Cs2LuAgF6 in Fm-3m was studied in SevenNet-0 (machine-learned potential), where its formation energy equals -3.0 eV atom⁻¹.
Within PBEsol+DMFT, the Ni2LiSi (110) surface in Fm-3m, #225 (3.9-Å-thick slab) is found to have a largest local d moment surviving at long times in the paramagnet of 0.035 μB, a highest instantaneous on-site magnetic moment of the d electrons of 0.948 μB and a quasiparticle mass renormalisation of 1.232.
Within PBEsol, Rh substituting for Nb in Nb3S4 in P63/m (1 in 12) is found to have an a-axis length of 9.537 Å, a cell length c of 3.346 Å, an average of the 8 shortest interatomic distances from the doping site of 2.601 Å and a relative variation of the volume per atom of 0.430 %.
the Pt6Co5Mo (001) surface in Immm, #71 (17.0-Å-thick slab) was studied in PBEsol, where its average DOS within approximately ±0.2 eV of the Fermi level equals 1.206 states/eV per atom, its spin polarisation near the Fermi level equals -58.59 % and its max. atomic spin moment m_s equals 1.897 μB.
A neutral C vacancy (site 3 of 3) in HfTi3Mo4C8 in P2/m (32-atom cell) was studied in r2SCAN+SOC, where its average DOS within approximately ±0.4 eV of the Fermi level equals 0.326 states/eV per atom.
P substituting for Bi in Ca4BiTe2Br in I4/mmm (1 in 5) was studied in HSE06, where its calculated widest band gap in the vicinity of the Fermi level equals 1.842 eV and its calculated HOMO-LUMO gap equals 1.842 eV.
Within PBEsol+SOC, the AlFeMnMo (110) surface in F-43m, #216 (4.1-Å-thick slab) is found to have a net spin moment of 0.8 μ_B/atom.
Within HSE06, a neutral Cs vacancy in CsRbC2 in Pnma (32-atom cell) is found to have a calculated widest band gap in the vicinity of the Fermi level of 4.435 eV, a calculated HOMO-LUMO gap of 0.000 eV, a total magnetization of the cell of 1 μB and a max. atomic spin moment m_s of 0.059 μB.
Within PBEsol, a film with its surfaces parallel to the (100) planes of Pt5Ti (approximately 10 Å thick, with Cu on the outermost Pt sites) is found to have an average DOS within approximately ±0.2 eV of the Fermi level of 0.744 states/eV per atom.
Within r2SCAN, the point defect P(O) (site 3 of 3) in HfY2MgO6 in P2_1/c, #14 (on 1 of 24 sublattice sites) is found to have a total magnetization of the cell of 1 μB and a max. atomic spin moment m_s of 0.456 μB.
Zn substituting for Sn (site 1 of 2) in AuAg12Sn3 in Amm2 (1 in 6) was studied in r2SCAN+SOC, where its average DOS within approximately ±0.4 eV of the Fermi level equals 0.288 states/eV per atom.
A 2D sheet of SnAt2 in P6_3mc, #186 (3-layer) was studied in TASK, where its electron band mass equals 0.22 m0.
Within HSE06, the (100) surface of CaNiCN in P4/nmm (5.1 Å film) is found to have a calculated electronic band gap of 0.0 eV.
Sn3PtRu2Mg3 in P-62m, #189 was studied in HSE03 (remark: doubtful), where its average DOS within approximately ±0.2 eV of the Fermi level equals 0.421 states/eV per atom.
Within LDA, the ZnLaSi (11-20) surface in P6_3/mmc, #194 (8.3-Å-thick slab) is found to have a calculated electronic band gap of 0.0 eV.
Within M05-2X, GaAlIn8P6Sb4 in C2, #5 is found to have a calculated electronic band gap of 2.6 eV.
Within r2SCAN, the (110) surface of In2AsBi in I-42d (4.6 Å film) is found to have a surface energy per unit area of 0.3 J/m2.
Within MACE-MPA-0 (machine-learned potential), BiSc2S in R-3m, #166 is found to have a modulus of rigidity (Hill average) of 36.55 GPa, an isotropic Young's modulus in the Voigt–Reuss–Hill (VRH) scheme of 94.50 GPa, a C11 of 110.8 GPa, a C12 of 43.02 GPa, a C13 of 65.31 GPa and a C33 of 123.5 GPa.
Within sX-LDA, the (110) surface of BaPo in Fm-3m (5.0 Å film) is found to have a calculated minimum vertical band gap of 2.253 eV.
Within PBEsol, the AlGa3P2Sb2 (11-20) surface in R3m, #160 (8.2-Å-thick slab) is found to have an E_vac − E_CBM of 4.1 eV.
The (100) surface of MgLa2 in Cmcm (7.6 Å film) was studied in PBEsol, where its work function Φ equals 2.9 eV.
CrSc3S6 in R-3, #148 was studied in PBEsol+SOC, where its max. atomic spin moment m_s equals 2.763 μB and its largest absolute orbital contribution to an atom's magnetic moment equals 0.027 μB.
Within r2SCAN, a film with its surfaces parallel to the (100) planes of PtNb (ca. 9 Å thick) is found to have an average DOS within approximately ±0.2 eV of the Fermi level of 0.992 states/eV per atom.
Within HSE06, Ti2HfCo6Si6 in Fmmm, #69 (remark: doubtful: it includes the strain energy of another functional's geometry) is found to have a formation energy of -0.5 eV atom⁻¹.